Simulation summary

With PBEsol, we obtain for Pt<sub>4</sub>LiCu<sub>11</sub> (space group Ama2, #40) (long dopant–dopant distance) an average DOS within approximately ±0.4 eV of the Fermi level of 0.456 states/eV per atom and an E<sub>int</sub> of the pair (< 0 for attraction) of 0.019 eV.
With HSE06, we obtain for a Sb substitutional on P (SbP) (site 4 of 8) in ordered In<sub>0.75</sub>Ga<sub>0.25</sub>P (space group R3m, #160) (1 in every 24 substituted) a substitution energy of 0.75 eV.
With HSE06, we obtain for the (010) surface plane of Ti<sub>3</sub>Mo<sub>5</sub> (space group C2/m, #12) (4.5 Å slab) (remark: doubtful: it includes the strain energy of another functional's geometry) a surface energy per unit area of 2.70 J m⁻².
With LDA, we obtain for the (100) surface plane of YbCu<sub>2</sub>Si<sub>2</sub> (space group I4/mmm, #139) (3.9 Å slab) (remark: doubtful) an average DOS within approximately ±0.2 eV of the Fermi level of 0.594 states/eV per atom.
Calculations on Zr<sub>2</sub>N<sub>2</sub>AtI (space group C2/c, #15) with r2SCAN+D3(BJ) yield an average volume per atom of 24.8 Å3/atom.
Calculations on Rb<sub>2</sub>NaMnO<sub>4</sub> (space group P2<sub>1</sub>/m, #11) with HSE06 yield a calculated VBM–CBM gap of 3.69 eV.
Experiment gives Bi2S3O12 (phase not stated) a formation enthalpy of -2544.3 kJ/mol (298 K). With SevenNet-0 (machine-learned potential), we obtain for Bi<sub>2</sub>S<sub>3</sub>O<sub>12</sub> (space group C2/c, #15) an E<sub>form</sub> of -1.42 eV atom⁻¹.
With r2SCAN, we obtain for a Ru substitutional on Rh (RuRh) (site 1 of 4) in Mg<sub>2</sub>Rh<sub>9</sub>Zn (space group P4/mmm, #123) (1 in every 36 substituted) a substitution energy of 0.55 eV.
With r2SCAN, we obtain for the (110) surface plane of Rh<sub>2</sub>CoSe<sub>6</sub> (space group C2/m, #12) (10.7 Å slab) a surface energy per unit area of 1.14 J m⁻².
Calculations on a neutral Ca-on-Sr antisite defect (CaSr) (site 1 of 2) in Sr<sub>3</sub>Ca<sub>4</sub>Zn (space group P4/mmm, #123) (32 atoms per supercell) with LDA yield an average DOS within approximately ±0.4 eV of the Fermi level of 1.136 states/eV per atom.
Calculations on the (010) surface of SnSiGe2 (space group Pmc21) (14.2 Å film, hydrogen-capped) with LAK yield an EA of 3.57 eV.
Calculations on a Pb substitutional on Sb (PbSb) in CdSb<sub>2</sub> (space group P-3m1, #164) (1 in every 18 substituted) with MN12-SX yield an average DOS within approximately ±0.4 eV of the Fermi level of 0.364 states/eV per atom.
Calculations on a Br substitutional on Se (BrSe) in Cs<sub>4</sub>KCuO<sub>2</sub>Se (space group P4/mmm, #123) (1 in every 4 substituted) with mBEEF (remark: doubtful: it includes the strain energy of another functional's geometry) yield a substitution energy of 0.08 eV.
Calculations on the (110) surface plane of MgAgP (space group F-43m, #216) (10.7 Å slab) with rSCAN yield an EA of 4.06 eV.
Calculations on the (11-20) surface of SrIn2SnO6 (space group R-3) (8.3 Å film) with HSE06 yield an EA of 4.04 eV.
With r2SCAN+SOC, we obtain for the (10-11) surface plane of Pt<sub>3</sub>Ag<sub>2</sub> (space group R-3m, #166) (7.2 Å slab) an average DOS within approximately ±0.2 eV of the Fermi level of 0.969 states/eV per atom.
Calculations on Pr substituting for La in orthorhombic LaGaO3 (space group Pnma) (1 in 8) with PBEsol yield a substitution energy of 0.54 eV.
With LDA, we obtain for Nb2CoIrPb2 (space group P-4m2) an elastic Debye temperature θ<sub>D</sub> of 278.8 K.
With HSE06, we obtain for the (100) surface of TlPbBr3 (space group Cmcm) (8.7 Å film) an EA of 2.85 eV.
Calculations on a Zn substitutional on Li (ZnLi) in LiCdPSe<sub>4</sub> (space group I-4, #82) (1 in every 5 substituted) with r2SCAN yield a substitution energy of 2.33 eV.
With HSE06+D3, we obtain for a sheet of ZrSn2S6 (space group P-31m) (3 layers) a calculated minimum direct band gap of 1.820 eV.
With r2SCAN, we obtain for Sn<sub>3</sub>Te<sub>2</sub>S<sub>2</sub> (space group C2/m, #12) a calculated VBM–CBM gap of 0.00 eV.
With MS1, we obtain for BaNi<sub>4</sub>O<sub>8</sub> (space group R-3m, #166) a highest spin moment of any atom of 1.610 μB.
Calculations on Ir2PtAl3 (space group P4/mmm) with PBEsol+SOC yield an average DOS within approximately ±0.4 eV of the Fermi level of 0.226 states/eV per atom.
Calculations on the (001) surface of Sr2Pd2In3 (space group C2/m) (20.9 Å film) with HSEsol yield an average DOS within approximately ±0.2 eV of the Fermi level of 0.411 states/eV per atom.
With r2SCAN, we obtain for Ge substituting for P in Pb3Mn3P2TeO14 (space group P321) (1 in 4) (remark: not the ground state) a total spin magnetic moment of the cell of 29 μB and a highest spin moment of any atom of 4.235 μB.
With PET-OMAD-S (machine-learned potential), we obtain for the (100) surface plane of Ag<sub>2</sub>Cu<sub>3</sub> (space group P4/mmm, #123) (6.9 Å slab) a surface energy per unit area of 1.53 J m⁻².
With HSE06, we obtain for the (110) surface plane of Zr<sub>3</sub>In<sub>2</sub>Al (space group P4/mmm, #123) (6.5 Å slab) (remark: doubtful: it includes the strain energy of another functional's geometry) a surface energy per unit area of 1.50 J m⁻².
With HSE06, we obtain for the (110) surface plane of MoRh<sub>3</sub>Al<sub>2</sub> (space group P4/mmm, #123) (8.1 Å slab) (remark: doubtful: it includes the strain energy of another functional's geometry) a surface energy per unit area of 2.36 J m⁻².
Calculations on the (11-20) surface of InBi (space group P-6m2) (8.6 Å film) with r2SCAN yield a nearest-neighbor distance averaged over all atoms of 3.201 angstrom, a film thickness t from the outermost nuclear positions of 6.774 angstrom and a minimum interatomic distance of 3.177 angstrom.
Calculations on CdCuSi2P4 (space group I-4) with HSE06 (remark: doubtful: it includes the strain energy of another functional's geometry) yield a formation energy referenced to the I-42d phases of CuSiP<sub>2</sub> and CdSiP<sub>2</sub> of 34.61 meV atom⁻¹.
With r2SCAN, we obtain for a Ni substitutional on Ru (NiRu) (next to 3 Ir and 9 Ru) in Ru<sub>3</sub>Ir (space group P-6m2, #187) (1 in every 27 substituted) an average DOS within approximately ±0.4 eV of the Fermi level of 0.835 states/eV per atom.